Calculated properties

At the optB88-vdW//rev-vdW-DF2 level, the reaction CH2CO* → CH2C* + O* on Mo(321) (remark: not checked against measurements) shows an energy of reaction with all species adsorbed separately of -1.63 eV. According to r2SCAN with semicore states, an O atom (bonded to 2 In and 1 Ga at 1.86 to 2.31 Å) in amorphous form of InGaZnO<sub>4</sub> (quenched structure 3, no defects) (remark: such values missed their lab check; a learned potential made the glass) has a ¹⁷O NMR quadrupolar coupling parameter C_Q of 3.69 MHz. According to RPBE + transition-state theory with r2SCAN vibrations, the Rh adatom on Al-terminated CsCl-type RhAl(111) (ideal cut, lowest-energy termination) (remark: the same calculation in r2SCAN missed its lab check on pure metals' adatoms; this ideal face wouldn't be stable in equilibrium) has a log₁₀(D<sub>d</sub> / cm² s⁻¹) at 300 °C of -18.6. At the rev-vdW-DF2 + harmonic transition-state theory level, inward diffusion of C at the Rh(111) surface (1.8 C atoms/nm², from its most stable site on the surface to that up to 2.15 Å deep) shows a lg(k/s⁻¹) at 200 °C of 1.2, a lg(k/s⁻¹) at 300 °C of 3.2 and a lg(k/s⁻¹) at 400 °C of 4.7. According to transition-state theory on HSE06-D3(BJ)//r2SCAN+rVV10, the reaction O-SiMe2(NMe2)* + H → O-SiMe(NMe2)* + CH4 (ligand's removal by a hydrogen atom; following O-H* + SiMe2(NMe2)2 → O-SiMe2(NMe2)* + HNMe2; the grafted Si is bonded to one O of the surface) on α-cristobalite SiO2(101) with 4.9 single silanols per nm² (1.63 nm² cell) (remark: not checked against measurements) has a log rate (base 10, s⁻¹ per free site) with the gas at 1 Torr as the initial state, at 100 °C of -11.7, a log rate (base 10, s⁻¹ per free site) with the gas at 1 Torr as the initial state, at 200 °C of -8.1, a log rate (base 10, s⁻¹ per free site) with the gas at 1 Torr as the initial state, at 300 °C of -5.8 and a log rate (base 10, s⁻¹ per free site) with the gas at 1 Torr as the initial state, at 400 °C of -4.1. According to r2SCAN+rVV10, anatase-phase TiO<sub>2</sub> with 2 Ga substituted for Ti and 1 O atom removed in a cell of 16 formula units (lowest-energy config. found, stress = 0, SG P2/m, ideal anatase axes, a ≤ b) (remark: this method missed its lab check; its symmetry isn't settled) has a frequency of the a-polarised soft phonon of 268 1/cm, a soft TO mode frequency for E ∥ b of 238 1/cm, a soft-mode frequency along the c axis of 327 1/cm, a soft-mode fraction of the ionic dielectric constant along a of 0.53, a Δε<sub>soft</sub>/ε<sub>ion</sub> along b of 0.53 and a soft-mode fraction of the ionic dielectric constant along c of 0.38. At the r2SCAN+rVV10//rev-vdW-DF2 level, H–I bond cleavage (HI* → H* + I*) on the O-covered (14.5 atoms/nm²) Si termination of tetragonal MoSi<sub>2</sub>(112) (cell cross-section 1.24 nm^2) (remark: the same calculation in rev-vdW-DF2 missed its lab check on clean surfaces' barriers; the layer has a lower arrangement that the search missed; the surface itself rearranges; may include a further rebuilding of the surface; any barrier to entering the layer is left out) shows an E<sub>TS</sub> relative to the gas-phase reactant of -0.58 eV. According to r2SCAN+rVV10//rev-vdW-DF2, the reaction CoCp(CO)2(g) + 2 AlH(CH3)2(g) → CoAl(s) + AlCp(g) + 1/2 C2H4(g) + 2 CO(g) + 3 CH4(g) (remark: this method missed its lab check, putting depositions too far uphill) has an E<sub>elec</sub>(products) − E<sub>elec</sub>(reactants) of -1.01 eV, a ΔG<sub>rxn</sub> (200 °C, each gas at 1 bar) of -2.59 eV, a ΔG<sub>rxn</sub> (300 °C, each gas at 1 bar) of -2.93 eV and a ΔG<sub>rxn</sub> (400 °C, each gas at 1 bar) of -3.26 eV. At the ωB97M-V//ωB97X-D3(BJ) level, the gas-phase dissociation WCl5(SMe2) → WCl5 + Me2S (remark: not checked against measurements) shows a D_0 of 0.97 eV. According to r2SCAN with a full core hole, an O atom (neighbours Ga at 1.96 Å (which has 4 O), In at 2.12 Å (5 O), Zn at 2.13 Å (4 O), In at 2.16 Å (5 O)) in a-In–Ga–Zn–O with cation ratio In:Ga:Zn = 2:1:1 (non-defective cell, melt-quench realization 2, spectrum broadened by 1 eV, photon energies calibrated using the experimental ZnO peak) (remark: not checked against measurements; a learned potential made the glass) has an absolute height of the 1st of 3 peaks in the oxygen K-edge absorption spectrum of 0.83 Mb, a σ<sub>peak</sub> (O K-edge, 2nd of 3 peaks) of 1.06 Mb and a peak absorption cross section σ<sub>peak</sub> at the oxygen K edge (3rd peak out of 3) of 0.41 Mb. At the harmonic transition-state theory on rev-vdW-DF2 level, SiH<sub>2</sub>CH<sub>3</sub>* dissociation into CH<sub>3</sub>* and SiH<sub>2</sub>* on Ru(0001) (remark: this method missed its lab check on barriers; a bond is so stretched that an adsorbate may be little more than its pieces; the barrier may be far too high, as the path may not begin at the reactant's lowest pose) shows a 200 °C forward rate constant, log10(k/s⁻¹) of 0.7, a 300 °C forward rate constant, log10(k/s⁻¹) of 2.7 and a 400 °C forward rate constant, log10(k/s⁻¹) of 4.1. According to r2SCAN+rVV10, the reaction Cl* + H* → HCl(g) (recombinative desorption) at neighbouring atoms of two dimers in one row (Si-Cl and Ge-H) on Si<sub>0.5</sub>Ge<sub>0.5</sub>(001)-(2×1) at the Si in-plane lattice parameter (ε = −2.0%), otherwise clean (periodic surface cell, 2.36 nm²) (remark: one random arrangement of the alloy; the saddle may be that of another motion) has a transition-state interatomic distance of the Cl–H bond made in the reaction of 1.32 Å, a d(Ge–H) at the TS (bond cleaved) of 2.32 Å, a d(Si–Cl) at the TS (bond cleaved) of 4.07 Å and a lower bound on ν‡ (imaginary mode, absolute value) of 19 1/cm. According to harmonic transition-state theory on RPBE//rev-vdW-DF2, I atom transfer from adsorbed SiI<sub>3</sub>CH<sub>3</sub> to the Si-terminated NbSi<sub>2</sub>(10-12) surface, leaving SiI<sub>2</sub>CH<sub>3</sub>* has a log10 of the reverse reaction rate per site in s⁻¹ at unit coverages and 300 °C of -0.4 and a log10 of the probability of reaction per surface impingement from the gas at 300 °C of -11.2. According to CCSD(T)//ωB97X-D3(BJ), gaseous TiI3 (name: titanium triiodide) (remark: a large triples correction) has a vertical ionization energy of 7.99 eV. According to hybrid DFT (HSE06), lead-doped tetragonal ZrO<sub>2</sub> (space group P42/nmc) with Pb on 9.38% of its cation sites and compensating vacancies on 4.69% of its O sites (σ = 0, single SQS configuration, Zr<sub>29</sub>Pb<sub>3</sub>O<sub>61</sub>) (remark: the same calculation in r2SCAN+rVV10 missed its lab check; the tetragonal cell is distorted, and is tetragonal only on average) has an orientationally averaged static dielectric constant, clamped cell of 31.6, a smallest principal value of ε<sub>r</sub>^S (static) of 26.1, an intermediate principal static dielectric constant at constant strain of 31.7 and a maximum principal static dielectric constant, strain-clamped of 36.9. According to harmonic transition-state theory on r2SCAN+rVV10//rev-vdW-DF2, surface decomposition of CH<sub>3</sub>NCH<sub>2</sub>* to CH<sub>3</sub>NCH* + H* on the Si termination of TiSi<sub>2</sub>(111) in the C54 phase (remark: the same calculation in rev-vdW-DF2 missed its lab check on barriers) has a 200 °C forward rate constant, log10(k/s⁻¹) of 3.7, a 300 °C forward rate constant, log10(k/s⁻¹) of 5.3, a 400 °C forward rate constant, log10(k/s⁻¹) of 6.5, a log10 of the reverse reaction rate per site in s⁻¹ at unit coverages and 300 °C of 6.4 and a log10 of the probability of reaction per surface impingement from the gas at 300 °C of 0.0. According to ωB97M-V//ωB97X-D3(BJ), the gas-phase dissociative ionization e⁻ + GaF3(OMe2) → GaF2(OMe2)⁺ + F + 2 e⁻ (remark: not checked against measurements) has a thermodynamic energy threshold E<sub>thr</sub> at 0 K of 12.58 eV. According to HSE06 + Boltzmann transport with a constant mean free path, Lu2NiSn6 (space group Cmmm) (r2SCAN structure, axes a < c < b) (remark: not checked against measurements) has a Δρ<sub>⊥</sub>/ρ<sub>0</sub> (orbital, averaged over three axes, Bλ = 100 T·nm) of 3.2 %, a Δρ<sub>⊥</sub>/ρ<sub>0</sub> (orbital, averaged over three axes, Bλ = 1000 T·nm) of 79 %, a longitudinal orbital magnetoresistance Δρ/ρ at Bℓ = 100 T nm, averaged over three axes of 1.5 % and a longitudinal orbital magnetoresistance Δρ/ρ at Bℓ = 1000 T nm, averaged over three axes of 22 %. According to scalar-relativistic PBE0, an isolated neutral I–Xe atom pair (classical trajectories on the repulsive branch of the lowest potential curve found, at the stated c.m. energy) (remark: not checked against measurements) has a MTCS at 100 eV of 6.61 Å², a MTCS at 300 eV of 4.03 Å², a MTCS at 1000 eV of 2.20 Å² and a MTCS at 3000 eV of 1.15 Å². At the hybrid DFT (HSE06) level, an N atom (bonded to 3 Si at 1.72 to 1.91 Å; 1.9 Å from the defect's centre; 5.0 Å into the amorphous Si3N4 from the interface) at a Si dangling bond (backed by three N) (charge -1; 6.9 Å into the amorphous Si3N4 from the interface) in a stack of SiO<sub>2</sub>/Si<sub>3</sub>N<sub>4</sub> interface (remark: one small model of the interface) shows a q<sub>IAO</sub>(N) in the ground state of -1.10 e. According to scalar-relativistic r2SCAN, an isolated neutral Ga–Se atom pair (lowest electronic state found, interaction energy divided by the bare nuclear Coulomb repulsion) (remark: not checked against measurements) has a ratio of the interatomic potential to the unscreened nuclear Coulomb repulsion at 0.25 Å of 0.176, a ratio of the interatomic potential to the unscreened nuclear Coulomb repulsion at 0.3 Å of 0.138, a ratio of the interatomic potential to the unscreened nuclear Coulomb repulsion at 0.35 Å of 0.107, a ratio of the interatomic potential to the unscreened nuclear Coulomb repulsion at 0.4 Å of 0.0843, a ratio of the interatomic potential to the unscreened nuclear Coulomb repulsion at 0.45 Å of 0.0681 and a ratio of the interatomic potential to the unscreened nuclear Coulomb repulsion at 0.5 Å of 0.0551. According to harmonic transition-state theory on optB88-vdW//rev-vdW-DF2, CCN(a) → CN(a) + C(a), Al<sub>3</sub>Ta(110), Al termination (remark: the same calculation in rev-vdW-DF2 missed its lab check on barriers; the saddle has no imaginary mode on a rigid slab; the barrier may be too low, as DFT didn't follow the whole path) has a 200 °C forward rate constant, log10(k/s⁻¹) of -8.6, a 300 °C forward rate constant, log10(k/s⁻¹) of -4.9, a 400 °C forward rate constant, log10(k/s⁻¹) of -2.3 and a log10 of the reverse reaction rate per site in s⁻¹ at unit coverages and 300 °C of 5.9. At the transition-state theory on r2SCAN+rVV10 level, the reaction N-AlMe(OiPr)* + H → N-AlMe* + iPrOH (ligand's removal by a hydrogen atom; following N-H* + AlMe2(OiPr) → N-AlMe(OiPr)* + CH4; the grafted Al is bonded to one N and one NH2 of the surface) on NH<sub>2</sub>/H-terminated AlN(10-10), with one NH<sub>2</sub> per surface Al and one H per surface N (periodic surface cell, 0.93 nm²) (remark: not checked against measurements; the products lie above the transition state) shows a log rate (base 10, s⁻¹ per free site) with the gas at 1 Torr as the initial state, at 100 °C of -1.1, a log rate (base 10, s⁻¹ per free site) with the gas at 1 Torr as the initial state, at 200 °C of 0.1, a log rate (base 10, s⁻¹ per free site) with the gas at 1 Torr as the initial state, at 300 °C of 0.9, a log rate (base 10, s⁻¹ per free site) with the gas at 1 Torr as the initial state, at 400 °C of 1.4, a log10 k<sub>ads</sub>→TS (k in s⁻¹) at 100 °C of 3.7 and a log10 k<sub>ads</sub>→TS (k in s⁻¹) at 200 °C of 5.6. According to DFT (r2SCAN), an O atom (bonded to 1 In and 3 Ga; 3.61 Å from the defect) at interstitial H (charge +1; as a hydroxyl; nearest metals Ga at 2.5 Å, In at 2.7 Å, Zn at 2.7 Å, In at 2.9 Å and Ga at 2.9 Å) in a-In–Ga–Zn–O with cation ratio In:Ga:Zn = 1:2:1 (remark: not checked against measurements; a learned potential made the glass; without the cell's charged background, about 0.2 eV higher per unit of positive charge; with the core hole its sign may differ) has an initial-state ΔBE(O 1s) vs. the O mean in the defect-free film of -0.17 eV and an O 1s binding energy shift in the initial-state approximation, relative to the same atom without the defect of -0.10 eV.